{"compound": "corundum (aluminum oxide)", "system": "Al-site C paired with Al-site Y (C(Al)–Y(Al))", "method": "HSE", "total magnetic moment in charge state +2 [Bohr magnetons]": 1, "total magnetic moment in charge state +1 [Bohr magnetons]": 0, "total magnetic moment in charge state 0 [Bohr magnetons]": 1, "total magnetic moment in charge state -1 [Bohr magnetons]": 0}
{"compound": "anorthite (CAS2)", "space_group": "P-1", "system": "O-site F (F(O)), Wyckoff site 2i, x = 0.01, y = 0.07, z = 0.33", "method": "HSE", "(+/−) transition level above the valence band [eV]": 4.79, "(+/−) transition level below the conduction band [eV]": 1.93}
{"compound": "BiMgVO5", "space_group": "P21/c", "system": "Mg on Bi's site", "method": "r²SCAN with HSE06 band edges", "ZPL (e⁻ capture at q = 0) [eV]": 3.26, "E_rel (e⁻ capture at q = 0) [eV]": 1.32, "average phonon energy for electron capture in charge state 0 [meV]": 52, "lower bound on the Huang–Rhys factor S for electron capture in charge state 0": 25.5, "classical barrier for nonradiative electron capture in the 0 charge state [eV]": 0.72, "peak photon energy emitted if electron capture by the 0 charge state is radiative [eV]": 1.95}
{"compound": "BiCuS2", "space_group": "Pnma", "method": "r²SCAN+rVV10", "formation energy from the elements [eV atom⁻¹]": -0.37, "lab value": "formation enthalpy = -138.2 kJ/mol (298 K, EMF)"}
{"compound": "BaBiO4B", "space_group": "Pnma", "system": "neutral missing O atom (V(O)), O-rich chemical potential, lattice site 4c, frac. coords. [0.42, 0.25, 0.58]", "method": "r²SCAN", "energy of formation [eV]": 3.39}
{"compound": "Co23B6", "space_group": "Fm-3m", "system": "dilute Co-site Ta (Ta(Co))", "method": "r²SCAN", "solution enthalpy at the solid solubility limit [eV]": -0.43, "volume difference relative to the pure host [Å³ per solute atom]": 3.6, "μ_solute [Bohr magnetons]": -0.2}
{"compound": "ZnSe0.964O0.036", "space_group": "F-43m", "system": "disordered solid solution", "method": "HSE", "theoretical fundamental gap including spin–orbit effects [eV]": 2.05, "theoretical band gap bowing parameter [eV]": 7.04, "bowing parameter with spin-orbit coupling [eV]": 7.11}
{"compound": "Ga4AsP3", "space_group": "P-43m", "system": "P-on-Ga antisite defect (P(Ga))", "method": "HSE", "(2+/+) double donor level above the valence band [eV]": 1.03, "(2+/+) double donor level below the conduction band [eV]": 0.91, "(+/0) donor level above the valence band [eV]": 1.18, "(+/0) donor level below the conduction band [eV]": 0.76, "(0/−) acceptor level above the valence band [eV]": 1.86, "(0/−) acceptor level below the conduction band [eV]": 0.08}